Calculated properties

PdPtCuZn [No. 139] by r2SCAN+rVV10 → net moment 0.0 μB per atom
TlNb₂CTe₂ [No. 164] by DFT (r2SCAN) → net moment 0.0 μB per atom
A15 V₃Al by DFT (r2SCAN) → net moment 0.0 μB per atom
WO2Br2 [Cc] by vdW-DF3-opt2 → net moment 0.0 μB per atom
CsSrBi [P4/nmm] by HSEsol → net moment 0.0 μB per atom
OsO2 [Pbcn] by DFT (r2SCAN) → net moment 0.0 μB per atom
Rb₄BaU₃O₁₂ [No. 166] by r2SCAN+rVV10 → net moment 0.0 μB per atom
Sr₂Cr₃As₂O₂ [No. 139] by DFT (r2SCAN) → net moment 0.0 μB per atom
UAu₂Bi₂ [No. 164] by DFT (r2SCAN) (remark: the magnetic order is undecided) → net moment 0.6 μB per atom
Co₂NiPd [No. 129] by DFT (r2SCAN) → net moment 1.2 μB per atom
FeOCl [No. 31] by r2SCAN+rVV10 → net moment 0.0 μB per atom
Na₂GeWO₆ [No. 14] by DFT (r2SCAN) → net moment 0.0 μB per atom
(As₄S₅)(As₄S₄Cl₂) [No. 1] by r2SCAN+D4 → net moment 0.0 μB per atom
K2Nb2F11 [I4/mmm] by DFT (r2SCAN) → net moment 0.1 μB per atom
Cs₄Cr₃Br₂Cl₁₀ [No. 8] by r2SCAN+U (remark: the magnetic order is undecided) → net moment 0.5 μB per atom
Co₂O₃ [No. 6] by r2SCAN+U → net moment 0.0 μB per atom
Ta₃C₂N [No. 166] by DFT (PBE) → net moment 0.0 μB per atom
ordered Mg₁.₅Zn₁.₅N₂ [No. 205] by hybrid DFT (HSE06) → net moment 0.0 μB per atom
NaRuCl6 [R-3m] by r2SCAN+rVV10 → net moment 0.0 μB per atom
NpOs2Al [Fm-3m] by DFT (r2SCAN) → net moment 0.7 μB per atom
Na₃VS₄ [No. 114] by DFT (PBE) → net moment 0.0 μB per atom
Na₂CuBe₃P₃ [No. 160] by DFT (PBEsol) → net moment 0.0 μB per atom
K2MnPdBr6 [P21/c] by r2SCAN+U+rVV10 → net moment 0.0 μB per atom
CuVCl4 [I-4] by DFT (PBE) → net moment 0.3 μB per atom
NaCu₄Te₃ [No. 160] by DFT (r2SCAN) → net moment 0.0 μB per atom
VAu₅Ga₂ [No. 26] by DFT (r2SCAN) → net moment 0.3 μB per atom
PdSn₄ [No. 68] by DFT (r2SCAN) → net moment 0.0 μB per atom
HfWIr₂Si₂ [No. 31] by DFT (r2SCAN) → net moment 0.0 μB per atom
arsenopyrite-type FeAsSe by DFT (r2SCAN) → net moment 0.0 μB per atom
Cd₂GeSe₄ [No. 31] by HSEsol → net moment 0.0 μB per atom
NaAgCu₂Se₂ [No. 129] by DFT (r2SCAN) → net moment 0.0 μB per atom
Li₂CrCl₄ [No. 12] by r2SCAN+rVV10 → net moment 0.0 μB per atom